Calculated properties

| crystal | system | functional | remark | back-bond strength as mean ICOHP before modification, O–Ti bonds that stay intact at surface O bonding to 1 added H [eV] | mean ICOHP per intact O–Ti back bond in the modified surface, surface O carrying 1 added H [eV] |
|---|---|---|---|---|---|
| hydroxylated anatase TiO2(001), with 4.7 terminal OH per nm², after adsorbing 6.2 HF per nm² | 1.28 nm² cell | r2SCAN+rVV10 | a rebuilt layer, which a real surface needn't reach; from a provisional projection | -6.32 | -2.62 |